When an atomically thin sheet of InGeTe$_{3}$ (P$\bar{3}$1m) (1L) is calculated with SG4, the ionization potential is 5.15 eV.
We ran r²SCAN+D3(BJ) on a sheet of AsP3 (Cm) (1 layer) (remark: doubtful) and found that its ionization potential is 6.27 eV.